Computed values

atomic Si on the stepped Rh(211) surface, 1.4 Si atoms/nm², most stable site by rev-vdW-DF2 → height of Si above the clean surface's top atoms 0.46 Å, distance from Si to the nearest Rh 2.37 Å, Bader charge of Si 0.69 e